r²SCAN+rVV10 run on In2 P2 Sr1 in No. 194 finished: bulk elastic modulus = 59 GPa